[ωB97M-V//PBE0-D3(BJ)] gas-phase reaction TeEt2 + NH3 → TeEt(NH2) + C2H6 (remark: not checked against measurements): enthalpy change of the reaction at 298 K = 17.6 kJ mol⁻¹, reaction Gibbs free energy at 298 K and 1 bar = 15 kJ mol⁻¹, reaction Gibbs free energy at 500 K and 1 bar = 12 kJ mol⁻¹, reaction Gibbs free energy at 700 K and 1 bar = 10 kJ mol⁻¹
[PW6B95-D3(BJ)//ωB97X-D3(BJ)] gas-phase reaction Al(CH3)3 + cyclo[CH2SiH2CH2SiH2] → Al(CH2SiH2CH2SiH2CH3)(CH3)2, second reactant: a molecular model of a carbosilane ring of two Si; surface modeled: a low-k organosilicate (remark: not checked against measurements; the new group bends back onto the metal, which a surface may not allow): ΔH of reaction at 298 K = -115.3 kJ mol⁻¹
[PBE0-D3(BJ)//ωB97X-D3(BJ)] the gas-phase ligand exchange Al(CH3CH(CH3)O)(CH3)2 + Zn(C2H5)2 → Al(C2H5)(CH3)2 + Zn(CH3CH(CH3)O)(C2H5) (remark: not checked against measurements): ΔH of reaction at 298 K = 74.3 kJ mol⁻¹
[ωB97M-V//ωB97X-D3(BJ)] protonolysis reaction NbCl5 + (CH3)2NNH2 → Nb(CH3N(CH3)NH)Cl4 + HCl in the gas phase (remark: this method missed its lab check on transition metals' reaction enthalpies): ΔH of reaction at 298 K = -43.7 kJ mol⁻¹, ΔG of reaction at 100 °C and 1 bar = -34.5 kJ mol⁻¹, ΔG of reaction at 200 °C and 1 bar = -32.1 kJ mol⁻¹, ΔG of reaction at 300 °C and 1 bar = -30.0 kJ mol⁻¹, ΔG of reaction at 400 °C and 1 bar = -27.9 kJ mol⁻¹
[ωB97M(2)//PBE0-D3(BJ)] gas-phase reaction Zr(nBu)(NMe2)3 → ZrH(NMe2)3 + C4H8, C4H8: 1-butene (remark: not checked against measurements): enthalpy change of the reaction at 298 K = 109.5 kJ mol⁻¹
[r2SCAN-D4//ωB97X-D3(BJ)] homogeneous gas-phase silylation step Si(CH3)4 + SiH4 → CH3Si(CH3)2SiH3 + CH4 (remark: not checked against measurements): ΔH of reaction at 298 K = 0.7 kJ mol⁻¹
[PW6B95-D3(BJ)//ωB97X-D3(BJ)] bimolecular gas-phase exchange WOCl4 + SiH2Cl2 → WH(O)Cl3 + SiHCl3 (remark: not checked against measurements): ΔH of reaction at 298 K = -13.3 kJ mol⁻¹
[ωB97M-V//PBE0-D3(BJ)] gas-phase reaction cymene → cyclo[C(C(CH3)2)CHCHC(CH3)CHCH] + H, cymene: p-cymene (remark: not checked against measurements): molar reaction enthalpy at 298 K = 361.4 kJ mol⁻¹
[CCSD(T)//PBE0-D3(BJ)] the gas-phase reaction MoCl4 → MoCl3 + Cl: molar reaction enthalpy at 298 K = 319.0 kJ mol⁻¹
[PW6B95-D3(BJ)//ωB97X-D3(BJ)] formation of NiH(NH2)(PF3)3 from Ni(PF3)3 and NH3 by gas-phase oxidative addition (remark: the same calculation in ωB97M-V missed its lab check on transition metals' reaction enthalpies; a species has a lower, rearranged form; a species is a high-lying triplet, not what would really form): ΔH of reaction at 298 K = 181.4 kJ mol⁻¹
[rev-vdW-DF2//PBE0-D3(BJ)] gas-phase reaction Al(CH3CH(CH2)CH3)I2 → AlI2 + CH3CH(CH2)CH3 (remark: not checked against measurements): molar reaction enthalpy at 298 K = 293.6 kJ mol⁻¹
[PW6B95-D3(BJ)//ωB97X-D3(BJ)] gas-phase reaction Al(CH3CH(CH3)O)(CH3)2 + Si(OH)(OSiH3)3 → Al(OSi(OSiH3)3)(CH3CH(CH3)O)(CH3) + CH4, second reactant: a molecular model of a lone silanol; surface modeled: silica (remark: not checked against measurements; the new group bends back onto the metal, which a surface may not allow): ΔH of reaction at 298 K = -191.7 kJ mol⁻¹
[PBE0-D3(BJ)] gas-phase reaction Si3H8 → SiH3SiSiH3 + H2 (remark: not checked against measurements): molar reaction enthalpy at 298 K = 236.8 kJ mol⁻¹, ΔS_reaction (T = 298 K, P = 1 bar) = 127 J/(mol K)
[r2SCAN-D4//PBE0-D3(BJ)] gas-phase reaction Mg(OiPr)2 + H2O → Mg(OH)(OiPr) + iPrOH (remark: not checked against measurements): enthalpy change of the reaction at 298 K = 1.4 kJ mol⁻¹
[r2SCAN-D4//ωB97X-D3(BJ)] the gas-phase insertion Ga(CH3)3 + SiH2 → Ga(SiH2CH3)(CH3)2: ΔH of reaction at 298 K = -266.3 kJ mol⁻¹
[r2SCAN+rVV10//PBE0-D3(BJ)] the gas-phase reaction Hf(CH3)2Cp2 → Hf(CH3)Cp2 + CH3 (remark: not checked against measurements): molar reaction enthalpy at 298 K = 264.2 kJ mol⁻¹
[RPBE//PBE0-D3(BJ)] gas-phase reaction AlH2(Me-amd) → AlH(CH3NC(CH2)NCH3) + H2, Me-amd: N,N'-dimethylacetamidinate (remark: the same calculation in ωB97M-V missed its lab check): molar reaction enthalpy at 298 K = 141.5 kJ mol⁻¹
[CCSD(T)//PBE0-D3(BJ)] the gas-phase reaction RhCl(PF3)2 → RhCl(PF3) + PF3 (remark: not checked against measurements; spin-orbit coupling is treated only roughly; a ground state's spin is unsure): molar reaction enthalpy at 298 K = 215.0 kJ mol⁻¹
[r2SCAN-D4//ωB97X-D3(BJ)] gas-phase abstraction Ru(EtCp)(dmpd) + CH3 → Ru(cyclo[C(CHCH3)CHCHCHCH])(dmpd) + CH4, dmpd: 2,4-dimethylpentadienyl (remark: the same calculation in ωB97M-V missed its lab check on transition metals' reaction enthalpies): ΔH of reaction at 298 K = -69.1 kJ mol⁻¹
[r2SCAN+rVV10//PBE0-D3(BJ)] gas-phase reaction Al(Me-amd)(C2H5)2 → Al(Me-amd) + CH3CH2CH2CH3, Me-amd: N,N'-dimethylacetamidinate (remark: not checked against measurements): molar reaction enthalpy at 298 K = 163.6 kJ mol⁻¹
[PBE0-D3(BJ)//ωB97X-D3(BJ)] gas-phase addition of HCHO to MoO2Br2 to form Mo(HCOO)(OH)Br2 (remark: not checked against measurements): ΔH of reaction at 298 K = -58.4 kJ mol⁻¹
[CCSD(T)//PBE0-D3(BJ)] gas-phase reaction Al(C2H5)2I → AlH(C2H5)I + C2H4 (remark: the same calculation in ωB97M-V missed its lab check): molar reaction enthalpy at 298 K = 121.3 kJ mol⁻¹
[PBE0-D3(BJ)//ωB97X-D3(BJ)] gas-phase reaction Al(CH3)3 + Si(NH2)4 → Al(NHSi(NH2)3)(CH3)2 + CH4, second reactant: a molecular model of an amino group; surface modeled: silicon nitride (remark: not checked against measurements; the new group bends back onto the metal, which a surface may not allow): ΔH of reaction at 298 K = -159.4 kJ mol⁻¹
[optB88-vdW//PBE0-D3(BJ)] gas-phase reaction Al(Me-amd)(CH3)2 → Al(CH3NC(CH2)NCH3)(CH3) + CH4, Me-amd: N,N'-dimethylacetamidinate (remark: not checked against measurements): molar reaction enthalpy at 298 K = 128.2 kJ mol⁻¹
[RPBE//PBE0-D3(BJ)] gas-phase reaction cyclo[C(C(CH3)2)CHCHC(CH2)CHCH] → cyclo[C(C(CH2)(CH3))CHCHC(CH2)CHCH] + H: molar reaction enthalpy at 298 K = 265.3 kJ mol⁻¹
[ωB97M-V//PBE0-D3(BJ)] the gas-phase reaction Zr(NMe2)3(StBu) → Zr(NMe2)3(SH) + Me2C=CH2 (remark: not checked against measurements): enthalpy change of the reaction at 298 K = 63.7 kJ mol⁻¹, reaction Gibbs free energy at 298 K and 1 bar = 4 kJ mol⁻¹, reaction Gibbs free energy at 500 K and 1 bar = -37 kJ mol⁻¹, reaction Gibbs free energy at 700 K and 1 bar = -79 kJ mol⁻¹
[CCSD(T)//PBE0-D3(BJ)] gas-phase reaction Ti(OMe)4 + NH3 → Ti(NH2)(OMe)3 + MeOH (remark: not checked against measurements): enthalpy change of the reaction at 298 K = 65.8 kJ mol⁻¹
[r2SCAN-D4//PBE0-D3(BJ)] the gas-phase reaction Ru(EtCp)(dmpd) + NH3 → Ru(dmpd)(NH2) + EtCpH, dmpd: 2,4-dimethylpentadienyl (remark: not checked against measurements): enthalpy change of the reaction at 298 K = 224.0 kJ mol⁻¹
[r2SCAN-D4//PBE0-D3(BJ)] gas-phase reaction Cr(acac)3 + H2O → Cr(OH)(acac)2 + Hacac, acac: acetylacetonato (remark: not checked against measurements): enthalpy change of the reaction at 298 K = 130.3 kJ mol⁻¹
[PBE0-D3(BJ)] the gas-phase reaction Ti(OiPr)4 + HF → TiF(OiPr)3 + iPrOH (remark: not checked against measurements): enthalpy change of the reaction at 298 K = -41.5 kJ mol⁻¹, entropy of reaction, ΔS_rxn (T = 298 K, P = 1 bar) = 32 J/(mol K)
[PW6B95-D3(BJ)//ωB97X-D3(BJ)] the gas-phase protolysis RhCp(CO)2 + CH3OH → Rh(CH3O)(CO)2 + CpH (remark: the same calculation in ωB97M-V missed its lab check on transition metals' reaction enthalpies): ΔH of reaction at 298 K = 178.9 kJ mol⁻¹
[RPBE//PBE0-D3(BJ)] the gas-phase reaction Ni(iPr-dad)2 → Ni(iPr-dad) + iPr-dad, iPr-dad: 1,4-diisopropyl-1,4-diazabutadiene (remark: not checked against measurements; a ground state's spin is unsure): molar reaction enthalpy at 298 K = 169.9 kJ mol⁻¹